compound  method  valence band offset E_v(film) − E_v(substrate) [eV]  conduction band offset E_c(film) − E_c(substrate) [eV]
Sr3Sn2O7(100) (Cmcm) covered by LaN(100) (Fm-3m)  r2SCAN+rVV10 with HSE06 band edges  3.08  -0.412